DFT results

When the product complex of the gas-phase abstraction Nb(CH3)3Cl2 + NH2 → Nb(CH2)(CH3)2Cl2 + NH3 (doublet) is calculated with ωB97X-D3(BJ), the d(C–H) for the bond broken by the reaction is 2.77 Å, the Mayer bond order of the C–H bond broken in the reaction is 0.00, the N-H internuclear distance for the bond formed in going from reactants to products is 1.01 Å and the Mayer bond order (MBO) of the N–H bond created during the reaction is 0.96.
We ran ωB97X-D3(BJ) on the gas-phase abstraction Rh(EtCp)(CO)2 + H → Rh(cyclo[C(CHCH3)CHCHCHCH])(CO)2 + H2 and found that its distance between the C and H atoms of the reacting bond in the first reactant is 1.10 Å, its C–H Mayer bond order in the first reactant (reacting bond) is 0.94, its Hirshfeld partial charge on the Rh atom of the first reactant is 0.21 e and its reaction-centre C charge in the first reactant by Hirshfeld partitioning is -0.07 e.
We ran r²SCAN on the C-H interstitial pair in molybdenum (Mo) (#229) (supercell with 108 lattice sites) and found that its C–H interatomic distance (most energetically favourable geometry identified) is 3.92 Å.
When the abstraction SiCl(CH₃)₃(g) + CF₃(g) → SiCl(CH₂)(CH₃)₂(g) + CHF₃(g) is calculated with ωB97X-D3(BJ), the distance between the C and H atoms of the reacting bond in the first reactant is 1.10 Å, the C–H Mayer bond order in the first reactant (reacting bond) is 0.93 and the reaction-centre C charge in the first reactant by Hirshfeld partitioning is -0.24 e.
We ran ωB97X-D3(BJ) on the transition state of the gas-phase abstraction Co(tmeda)Cl2 + O → Co(CH3N(CH2)CH2CH2N(CH3)CH3)Cl2 + OH (quartet path; tmeda: tetramethylethylenediamine) and found that its bond-breaking C···H distance is 1.32 Å, its breaking-bond C-H MBO is 0.53, its r(O–H) for the bond being formed is 1.17 Å and its BO_Mayer(O–H) of the forming bond is 0.51.
We ran ωB97X-D3(BJ) on the gas-phase abstraction Ru(dmbd)(CO)3 + O → Ru(CH3C(CH2)C(CH2)CH2)(CO)3 + OH (dmbd: 2,3-dimethylbutadiene) and found that its distance between the C and H atoms of the reacting bond in the first reactant is 1.10 Å, its C–H Mayer bond order in the first reactant (reacting bond) is 0.96, its Hirshfeld partial charge on the Ru atom of the first reactant is 0.29 e and its reaction-centre C charge in the first reactant by Hirshfeld partitioning is -0.11 e.
We ran ωB97X-D3(BJ) on gas-phase abstraction from Zn(CH₃)₂ by atomic oxygen to form Zn(CH₂)(CH₃) and OH and found that its distance between the C and H atoms of the reacting bond in the first reactant is 1.10 Å, its C–H Mayer bond order in the first reactant (reacting bond) is 0.96, its Hirshfeld partial charge on the Zn atom of the first reactant is 0.48 e and its reaction-centre C charge in the first reactant by Hirshfeld partitioning is -0.32 e.
We ran ωB97X-D3(BJ) on the reactant complex of the gas-phase oxidative addition Rh(Me-amd)(CO) + CH₄ → RhH(Me-amd)(CH₃)(CO) (Me-amd = N,N'-dimethylacetamidinate) (singlet; Me-amd: N,N'-dimethylacetamidinate) and found that its d(C–H) for the bond broken by the reaction is 1.13 Å, its Mayer bond order of the C–H bond broken in the reaction is 0.85, its Rh-C internuclear distance for the bond formed in going from reactants to products is 2.42 Å, its Mayer bond order (MBO) of the Rh–C bond created during the reaction is 0.23, its Rh-H internuclear distance for the bond formed in going from reactants to products is 1.91 Å and its Mayer bond order (MBO) of the Rh–H bond created during the reaction is 0.19.
We ran ωB97X-D3(BJ) on the transition state of the gas-phase abstraction Co(EtCp)2 + H → Co(cyclo[C(CH2CH2)CHCHCHCH])(EtCp) + H2 (triplet path) and found that its bond-breaking C···H distance is 1.40 Å, its breaking-bond C-H MBO is 0.44, its d(H–H) of the forming bond is 0.92 Å and its Mayer bond order (MBO) of the H–H bond being formed is 0.56.
We ran ωB97X-D3(BJ) on the gas-phase oxidative addition Ru(cod)(CO)₂ + CH₄ → RuH(CH₃)(cod)(CO)₂ (cod: 1,5-cyclooctadiene) and found that its C···H distance for the cleaved bond in the product is 2.45 Å, its Mayer's bond order for the ruptured carbon-hydrogen bond in the reaction product is 0.02, its d(Ru–C) of the new bond in the product is 2.14 Å, its Mayer bond order (MBO) of the newly formed Ru–C bond in the product is 0.94, its d(Ru–H) of the new bond in the product is 1.62 Å and its Mayer bond order (MBO) of the newly formed Ru–H bond in the product is 0.77.
We ran ωB97X-D3(BJ) on the reactant complex of the gas-phase abstraction Si(CH3)3(N(CH3)2) + Cl → Si(CH2)(CH3)2(N(CH3)2) + HCl (doublet state) and found that its d(C–H) for the bond broken by the reaction is 1.10 Å, its Mayer bond order of the C–H bond broken in the reaction is 0.92, its Cl-H internuclear distance for the bond formed in going from reactants to products is 2.91 Å and its Mayer bond order (MBO) of the Cl–H bond created during the reaction is 0.00.
When the reactant complex of the gas-phase abstraction Rh(MeCp)(chd) + NH2 → Rh(cyclo[C(CH2)CHCHCHCH])(chd) + NH3 (doublet; chd: 1,3-cyclohexadiene) is calculated with ωB97X-D3(BJ), the d(C–H) for the bond broken by the reaction is 1.10 Å, the Mayer bond order of the C–H bond broken in the reaction is 0.96, the N-H internuclear distance for the bond formed in going from reactants to products is 6.30 Å and the Mayer bond order (MBO) of the N–H bond created during the reaction is 0.00.